Computed values

DFT (r2SCAN) run on trigonal La4P2Br3 in P-3m1, trigonal finished: phonon-limited resistivity at 300 K along the best direction in r2SCAN = 47.32 μΩ cm, ratio of the highest to the lowest resistivity by direction in r2SCAN = 456.80, phonon-limited resistivity at 77 K by Ziman's formula in r2SCAN = 13.30 μΩ cm, rise of the phonon-limited resistivity with temperature at 300 K in r2SCAN = 0.353 % per K, Drude lifetime of the electrons at 300 K in r2SCAN = 11.3 fs, plasma energy in r2SCAN = 2.48 eV
DFT (r2SCAN) run on orthorhombic Hf2CuSi4 in Cmcm, orthorhombic finished: phonon-limited resistivity at 300 K along the best direction in r2SCAN = 16.65 μΩ cm
DFT (r2SCAN) run on Tb3Ni6Ga2 in Im-3m finished: phonon-limited resistivity at 300 K along the best direction in r2SCAN = 130.46 μΩ cm
DFT (r2SCAN) run on Sr2Ag5Cd5 in Cmmm finished: phonon-limited resistivity at 300 K along the best direction in r2SCAN = 10.24 μΩ cm, ratio of the highest to the lowest resistivity by direction in r2SCAN = 1.75, phonon-limited resistivity at 77 K by Ziman's formula in r2SCAN = 2.95 μΩ cm, rise of the phonon-limited resistivity with temperature at 300 K in r2SCAN = 0.341 % per K, Drude lifetime of the electrons at 300 K = 10.2 fs, plasma energy in r2SCAN = 6.00 eV
DFT (r2SCAN) run on Zr4Ta2C5 in C2/m finished: phonon-limited resistivity at 300 K along the best direction in r2SCAN = 17.91 μΩ cm
DFT (r2SCAN) run on trigonal YAl2Si2 in P-3m1, trigonal finished: phonon-limited resistivity at 300 K along the best direction in r2SCAN = 10.46 μΩ cm, ratio of the highest to the lowest resistivity by direction in r2SCAN = 10.92, phonon-limited resistivity at 77 K by Ziman's formula in r2SCAN = 1.89 μΩ cm, rise of the phonon-limited resistivity with temperature at 300 K in r2SCAN = 0.390 % per K, Drude lifetime of the electrons at 300 K in r2SCAN = 14.6 fs, plasma energy in r2SCAN = 4.73 eV
DFT (r2SCAN) run on Zr3TaC3N in R3m finished: phonon-limited resistivity at 300 K along the best direction in r2SCAN = 24.79 μΩ cm, ratio of the highest to the lowest resistivity by direction in r2SCAN = 1.07, phonon-limited resistivity at 77 K by Ziman's formula = 2.47 μΩ cm, rise of the phonon-limited resistivity with temperature at 300 K in r2SCAN = 0.453 % per K, Drude lifetime of the electrons at 300 K in r2SCAN = 8.2 fs, plasma energy in r2SCAN = 4.85 eV
DFT (r2SCAN) run on orthorhombic HoPt in Pnma, orthorhombic finished: phonon-limited resistivity at 300 K along the best direction in r2SCAN = 16.00 μΩ cm
DFT (r2SCAN) run on orthorhombic Nd3ZnO in Cmcm, orthorhombic finished: phonon-limited resistivity at 300 K along the best direction in r2SCAN = 83.73 μΩ cm
DFT (r2SCAN) run on tetragonal CaCu4Al8 in I4/mmm, tetragonal finished: phonon-limited resistivity at 300 K along the best direction in r2SCAN = 9.91 μΩ cm, ratio of the highest to the lowest resistivity by direction in r2SCAN = 1.06, phonon-limited resistivity at 77 K by Ziman's formula in r2SCAN = 1.14 μΩ cm, rise of the phonon-limited resistivity with temperature at 300 K in r2SCAN = 0.392 % per K, Drude lifetime of the electrons at 300 K in r2SCAN = 22.5 fs, plasma energy in r2SCAN = 4.60 eV
DFT (r2SCAN) run on monoclinic Sc5O5N in C2/m, monoclinic finished: phonon-limited resistivity at 300 K along the best direction in r2SCAN = 14.91 μΩ cm
DFT (r2SCAN) run on orthorhombic CaPdIn2 in Cmcm, orthorhombic finished: phonon-limited resistivity at 300 K along the best direction in r2SCAN = 12.01 μΩ cm
DFT (r2SCAN) run on hexagonal YAgSn in P63mc, hexagonal finished: phonon-limited resistivity at 300 K along the best direction in r2SCAN = 25.12 μΩ cm
DFT (r2SCAN) run on monoclinic Pr2Er3Se6 in C2/m, monoclinic finished: phonon-limited resistivity at 300 K along the best direction in r2SCAN = 26.91 μΩ cm
DFT (r2SCAN) run on orthorhombic SrMg5Sn2 in Immm, orthorhombic finished: phonon-limited resistivity at 300 K along the best direction in r2SCAN = 45.38 μΩ cm
DFT (r2SCAN) run on K2AgAu in Cmcm finished: phonon-limited resistivity at 300 K along the best direction in r2SCAN = 16.13 μΩ cm
DFT (r2SCAN) run on Zr4CuGe in I422 finished: phonon-limited resistivity at 300 K along the best direction in r2SCAN = 65.99 μΩ cm
DFT (r2SCAN) run on ZrBi in Cmcm finished: phonon-limited resistivity at 300 K along the best direction in r2SCAN = 85.56 μΩ cm, ratio of the highest to the lowest resistivity by direction in r2SCAN = 1.64, phonon-limited resistivity at 77 K by Ziman's formula in r2SCAN = 21.34 μΩ cm, rise of the phonon-limited resistivity with temperature at 300 K in r2SCAN = 0.351 % per K, Drude lifetime of the electrons at 300 K in r2SCAN = 9.4 fs, plasma energy in r2SCAN = 2.13 eV
DFT (r2SCAN) run on monoclinic Sc6N5 in C2/m, monoclinic finished: phonon-limited resistivity at 300 K along the best direction in r2SCAN = 16.33 μΩ cm
DFT (r2SCAN) run on Ti2Nb2C3 in C2/m finished: phonon-limited resistivity at 300 K along the best direction in r2SCAN = 20.63 μΩ cm
DFT (r2SCAN) run on tetragonal NdIr2P2 in P4/nmm, tetragonal finished: phonon-limited resistivity at 300 K along the best direction in r2SCAN = 27.62 μΩ cm
DFT (r2SCAN) run on Sc4ZrN4 in C2/m finished: phonon-limited resistivity at 300 K along the best direction in r2SCAN = 14.01 μΩ cm, ratio of the highest to the lowest resistivity by direction in r2SCAN = 3.11, phonon-limited resistivity at 77 K by Ziman's formula in r2SCAN = 0.80 μΩ cm, rise of the phonon-limited resistivity with temperature at 300 K in r2SCAN = 0.492 % per K, Drude lifetime of the electrons at 300 K in r2SCAN = 19.5 fs, plasma energy in r2SCAN = 3.67 eV
DFT (r2SCAN) run on tetragonal LaIr2Ge2 in P4/nmm, tetragonal finished: phonon-limited resistivity at 300 K along the best direction in r2SCAN = 36.70 μΩ cm
DFT (r2SCAN) run on cubic TbZrPt6 in Fm-3m, cubic finished: phonon-limited resistivity at 300 K along the best direction in r2SCAN = 11.10 μΩ cm, ratio of the highest to the lowest resistivity by direction in r2SCAN = 1.00, phonon-limited resistivity at 77 K by Ziman's formula in r2SCAN = 2.13 μΩ cm, rise of the phonon-limited resistivity with temperature at 300 K in r2SCAN = 0.348 % per K, Drude lifetime of the electrons at 300 K = 25.3 fs, plasma energy in r2SCAN = 4.17 eV